DFT results

Q: What does MACE-MPA-0 (machine-learned potential) give for TlBiSe2 (thallium bismuth diselenide) in R-3m (at a pressure of 3 GPa)?
A: The V/N is 28.7 Å^3/atom.

Q: What does PBE+U give for AuNi3O4 in P42mc?
A: The V/N is 11.5 Å^3/atom.

Q: What does DFT-LDA give for ordered Sr0.5Ca0.5Zr0.5Ti0.5O3 in P-42c?
A: The V/N is 12.0 Å^3/atom.

Task: estimate the GGA-PBEsol result for Pb6SeTe5 in P-3m1 (-1% strain applied along the [11-20] axis).
Answer: V/N 32.5 Å^3/atom

Task: estimate the vdW-DF2 result for Zr2Mo5CrN8 in P2/m.
Answer: V/N 11.2 Å^3/atom

Task: estimate the MACE-MPA-0+D3(BJ) (machine-learned potential) result for Al5ScN6 in R32.
Answer: V/N 10.2 Å^3/atom

Q: What does GGA-PBEsol give for ordered MgS0.75Te0.25 in P3m1?
A: The V/N is 24.9 Å^3/atom.

Q: What does GFN1-xTB (tight binding) give for Ti2CN in Pmmm (Pmmm order)?
A: The V/N is 9.5 Å^3/atom.